cubic diamond (carbon), interstitial Si, neutral charge state, spin magnetic moment 2 μB | DFT (PBEsol) (remark: from a small supercell, whose images affect the defect strongly) | 5th shortest Si–C interatomic distance 1.87 Å | spring constant along the line from silicon to the 5th closest carbon atom 8.8 eV/Å²